DFT results

Task: estimate the ωB97M-V//ωB97X-D3(BJ) result for gaseous InCl(NH2)2 (name: diamidochloroindium).
Answer: In-centred 5s character of the orbital holding the additional electron in the structurally relaxed anion 33 %, In-centred 5p character of the orbital holding the additional electron in the structurally relaxed anion 27 %, N-centred 2p character of the orbital holding the additional electron in the structurally relaxed anion 20 %, Cl-centred 3p character of the orbital holding the additional electron in the structurally relaxed anion 7 %, proportion of the added electron's orbital lying outside the occupied shells of the free atoms at the optimized anion geometry 9 % and root-mean-square (RMS) radius of the orbital occupied by the extra electron in the geometry-optimized anion 2.1 angstrom

Task: estimate the CCSD(T)//ωB97X-D3(BJ) result for the gas-phase ligand exchange TiF4 + SiH(CH3)3 → TiHF3 + SiF(CH3)3 (remark: not checked against measurements; its basis overbinds saddles with such heavy atoms, so the barrier is probably too low).
Answer: Δ‡H at 298 K (singlet PES, referenced to separated reactants) 85.3 kJ/mol

Q: What does PBEsol + dilute-defect thermodynamics with r²SCAN vibrations give for a silicon-on-molybdenum antisite defect (Si_Mo) in pentamolybdenum trisilicide (Mo5Si3) in I4/mcm (site symmetry m.., multiplicity 16) (remark: not checked against measurements)?
A: The base-10 logarithm of the equilibrium number of defects per lattice site at 400 °C in the stoichiometric compound is -14.1, the lg cd at thermal equilibrium, 400 °C, +0.2 at.% Mo off stoichiometry, cd per lattice site is -20.3 and the lg cd at thermal equilibrium, 400 °C, +0.2 at.% Si off stoichiometry, cd per lattice site is -7.7.

Q: What does transition-state theory on optB88-vdW//r²SCAN+rVV10 give for H2 adsorbed on amorphous Si3N4 with 4.3 NH2 and 4.3 NH per nm², carrying the product of Ru(chd)(CO)3 → Ru(chd)(CO)2* + CO (cell footprint 1.16 nm²) (remark: not checked against measurements; one patch of a glass that a learned potential made; the slab has a lower form)?
A: The activation energy of non-dissociative desorption at 250 °C (Arrhenius) is 0.12 eV, the log10 of the rate constant for non-dissociative desorption in s⁻¹ at 150 °C is 11.7, the log10 of the rate constant for non-dissociative desorption in s⁻¹ at 250 °C is 12.0, the log10 of the rate constant for non-dissociative desorption in s⁻¹ at 350 °C is 12.1 and the log10 of the rate constant for non-dissociative desorption in s⁻¹ at 450 °C is 12.2.

Q: What does detailed balance with unit sticking on r²SCAN+rVV10//rev-vdW-DF2 give for BH2OC(CH3)(CHC(CH3)(O))/Ru(0001) (remark: the same calculation in rev-vdW-DF2 missed its lab check on binding energies)?
A: The log10(kd/s⁻¹) for desorption at 200 °C is -16.3, the log10(kd/s⁻¹) for desorption at 300 °C is -10.0 and the log10(kd/s⁻¹) for desorption at 400 °C is -5.6.

Q: What does LAK on r²SCAN geometries give for an In atom (bonded to 5 O; 3.62 Å from the defect) at an O vacancy holding two H (charge 0; as two H on metals; the missing O was bonded to 2 In and 2 Zn; nearest metals In at 2.0 Å, Zn at 2.2 Å, In at 2.3 Å, Zn at 2.5 Å and Zn at 3.5 Å) in amorphous InGaZnO4 of low density (5.53 g/cm³) (remark: such values missed their lab check, which had only other elements; a learned potential made the glass; the sign means little, as η is near 1)?
A: The ¹¹⁵In quadrupole coupling C_Q (eQV_zz/h) is -211 MHz.

Q: What does r2SCAN meta-GGA give for an O atom (bonded to 2 In and 1 Ga; 3.36 Å from the defect) at an O vacancy (charge 0; the missing O was bonded to 1 In, 1 Ga and 2 Zn; nearest metals In at 1.4 Å, Zn at 1.8 Å, Zn at 2.6 Å, Ga at 3.0 Å and Ga at 3.6 Å) in amorphous phase of In-Ga-Zn-O with 3:1:2 cation stoichiometry (remark: not checked against measurements; a learned potential made the glass; with the core hole its sign may differ)?
A: The initial-state contribution to the O 1s binding energy shift from the average over O atoms in the defect-free film is -0.04 eV and the initial-state chemical shift of the O 1s XPS binding energy from the same atom's defect-free value is -0.47 eV.

Task: estimate the vdW-DF2 result for dicobalt hexacarbonyl tert-butylacetylene adsorbed on bare NiSi(010), in the setting Pnma, whose b is the shortest axis (not dissociated, surface concentration 0.44E14 cm-2) (remark: may include a relaxation of the slab itself; partly dissociated, with a bond stretched by over 18%; the thin slab distorts; the surface is metastable, as it has a lower form; a bond of the surface opens).
Answer: d_min(C_ads-Ni_surf) 1.95 angstrom

Q: What does HSE06 on r²SCAN+rVV10 geometries give for wurtzite AlN co-doped with Li (4.17% of cation sites) and Ti (8.33% of cation sites) (zero stress, single Al42Ti4Li2N48 SQS, homogeneous polarization switching via the nonpolar h-BN-like phase) (remark: not checked against measurements)?
A: The energy barrier for polarization reversal is 149.5 meV per formula unit.

Task: estimate the r²SCAN+rVV10 result for rutile-structured TiO2 with Er-for-Ti and F-for-O substitutions (1 and 1, respectively, per 8-f.u. supercell) (lowest-energy configuration in the search, zero-stress geometry, symmetry Cm, a ≤ b along the parent rutile axes) (remark: this method missed its lab check; the cell is polar, so this may be a frozen ferroelectric's response; undoped rutile TiO2 comes out much too soft).
Answer: soft-mode frequency (E ∥ a) 58 cm⁻¹, frequency of the b-polarised soft phonon 58 cm⁻¹, polar soft-mode frequency ωSM along c 125 cm⁻¹, soft-mode share of the a-axis lattice permittivity 0.17, soft-mode fraction of the ionic dielectric tensor component ε_ion,bb 0.17 and soft-mode fraction of the ionic dielectric constant along c 0.16

Task: estimate the DFT (PBEsol) result for ZrO2 with the monoclinic P21/c structure and 6.25% cationic substitution by Sn (zero pressure, one Zr30Sn2O64 SQS).
Answer: mean static dielectric constant at fixed strain 20.4, smallest eigenvalue of the static εr tensor at zero strain change 16.7, intermediate principal static κ at fixed strain 21.2 and ε_max^S (static, largest principal value) 23.2

Q: What does CCSD(T)//ωB97X-D3(BJ) give for the gas-phase dissociative ionization e⁻ + TiMeF2 → TiF2 + CH3⁺ + 2 e⁻ (remark: not checked against measurements)?
A: The minimum energy thermochemically required for the reaction at 0 K is 12.68 eV.

Task: estimate the r2SCAN meta-GGA result for platinum hopping between interstitial positions in pentatitanium trisilicide (Ti5Si3) in P6_3/mcm (remark: not checked against measurements).
Answer: Em along [001] 0.45 eV, activation energy for migration in three dimensions 2.87 eV and E_sol of Pt at the highest saddle point (μ_Pt = E_bulk) 0.64 eV

Task: estimate the DFT (PBEsol) result for perovskite SrTiO3 with 1 Mg for Ti and 1 O vacancy in 4 formula units (lowest arrangement found, stress-free, space group Pm, pseudocubic axes a ≤ b ≤ c) (remark: the same calculation in r2SCAN+rVV10 missed its lab check; the cell is polar, so this may be a frozen ferroelectric's response; omits the quantum motion that keeps real SrTiO3 non-polar).
Answer: soft-mode frequency (E ∥ a) 117 cm⁻¹, frequency of the b-polarised soft phonon 37 cm⁻¹, polar soft-mode frequency ωSM along c 37 cm⁻¹, soft-mode share of the a-axis lattice permittivity 0.11, soft-mode fraction of the ionic dielectric tensor component ε_ion,bb 0.52 and soft-mode fraction of the ionic dielectric constant along c 0.70

Task: estimate the r²SCAN+rVV10//rev-vdW-DF2 result for Al(N(CH3)2)2(Me-amd) adsorbed on Al-terminated θ-CuAl2(001) (Me-amd: N,N'-dimethylacetamidinate) (remark: the same calculation in rev-vdW-DF2 missed its lab check on binding energies).
Answer: harmonic-oscillator adsorption free energy at 10 Pa, 200 °C -0.91 eV, harmonic-oscillator adsorption free energy at 10 Pa, 300 °C -0.50 eV and harmonic-oscillator adsorption free energy at 10 Pa, 400 °C -0.10 eV

Task: estimate the r²SCAN ΔSCF on r²SCAN+rVV10 geometries result for a surface Ga atom (bonded to 3 N, and to Cl of the adsorbate; 0.2 Å below the adsorbate-free surface's top heavy atom) beside reacted SiMe3Cl (split into C2H6ClSi (on Ga and N) and CH3 (on Ga)) on bare GaN(10-10) (coverage 1.01 per nm²) (remark: its lab check passed, but had no case like this; other products may be lower).
Answer: Ga 2p3/2 core-level shift with respect to the substrate line 0.46 eV, ΔBE_initial(Ga 2p3/2) vs. substrate peak 0.38 eV and final-state component of the Ga 2p3/2 CLS (referenced to the substrate line) 0.08 eV